Simulation summary

We ran PBEsol on tetragonal AlAu₄Ba₂Ge₃ (P4̄m2, #115) and found that its bulk modulus B0 is 78 GPa.